Simulation summary

amorphous CaMgSi2O6, reaction Si-O + NH3 → Si-NH2 + H-O of one molecule with one Si-O bond, at one 1.6 Å bond picked as typical, with the attacked Si bonded to 4 O, and the leaving O to 1 Si, 1 Mg and 1 Ca at angles of 118° and 144° to the bond / transition-state theory on r²SCAN+rVV10 (remark: not checked against measurements; a learned potential made the glass; other bonds change too; includes the molecule's move from another atom, where it may react more easily; leaves out any barrier to the bond's final parting; no tunnelling or back reaction) / log10 prefactor (s⁻¹, incl. ZPE term, 25 °C): 14.6 / log10 prefactor (s⁻¹, incl. ZPE term, 400 °C): 13.9 / log10 prefactor (s⁻¹, incl. ZPE term, 900 °C): 13.8
organosilicate glass (SiCOH) with CH3/Si = 1 (Si₂₂C₂₂O₃₃H₆₆ model), reaction Si-CH3 + H2S → Si-SH + CH4 of one molecule with one Si-CH3 bond, attack on Si bonded to 3 O and 1 C, cleaving one typical 1.85 Å bond to C that carries 3 H and 1 Si, at 110°, 111° and 112° to that bond / transition-state theory on r²SCAN+rVV10 (remark: not checked against measurements; the glass is a bond-switching model; no tunnelling or back reaction) / log10 prefactor (s⁻¹, incl. ZPE term, 900 °C): 12.0
organosilicate glass (SiCOH) with 25% of the bridging O atoms replaced by CH₂ (Si₃₂C₁₆O₄₈H₃₂ supercell), reaction Si-O + CH3OH → Si-OCH3 + H-O of one molecule with one Si-O bond, single 1.63 Å bond picked for low TS energy, attacked Si 4-fold coordinated by O, leaving O 2-fold coordinated by Si, bond angle at that O 134° / transition-state theory on r²SCAN+rVV10 (remark: not checked against measurements; the glass is a bond-switching model; no tunnelling or back reaction) / log10 prefactor (s⁻¹, incl. ZPE term, 900 °C): 11.9
amorphous-phase Al₃O₃N, reaction Al-O + H2 → Al-H + H-O of one molecule with one Al-O bond, one reaction site chosen for its low-lying saddle point, scissile bond 1.74 Å, target Al with a first shell of 3 O and 1 N, leaving O shared by 3 Al at 117° and 126° to the scissile bond / transition-state theory on r²SCAN+rVV10 (remark: not checked against measurements; a learned potential made the glass; the attacked bond doesn't fully break; no tunnelling or back reaction) / log10 prefactor (s⁻¹, incl. ZPE term, 25 °C): 13.3 / log10 prefactor (s⁻¹, incl. ZPE term, 400 °C): 12.8 / log10 prefactor (s⁻¹, incl. ZPE term, 900 °C): 12.5
amorphous-phase As₂Se₃, reaction Se-Se + HCl → Se-Cl + H-Se of one molecule with one Se-Se bond, one bond chosen as typical (2.33 Å), attacked Se coordinated by 1 Se and 1 As, leaving Se by 1 Se and 1 As, angle to the bond 108° / transition-state theory on r²SCAN+rVV10 (remark: not checked against measurements; a learned potential made the glass; the highest of 2 saddles; a higher saddle may lie on the way; no tunnelling or back reaction) / log10 prefactor (s⁻¹, incl. ZPE term, 900 °C): 12.6